DFT results

With RPBE//rev-vdW-DF2, we obtain for the elementary step *N(CH3)2 + *HCOOH → *HN(CH3)2 + *HCOO on the Mo(111) surface an activation barrier with respect to the separately adsorbed reactants of 0.19 eV. With r2SCAN+rVV10//rev-vdW-DF2, we obtain for the reaction Ru(dmbd)(CO)3* + O* → Ru(CO)3* + CH3C(CH2)C(CH3)CH2O* on Ru(10-15) (dmbd: 2,3-dimethylbutadiene) (remark: the same calculation in rev-vdW-DF2 missed its lab check; only an estimate, as no saddle converged) an activation barrier with respect to the separately adsorbed reactants of 2.80 eV.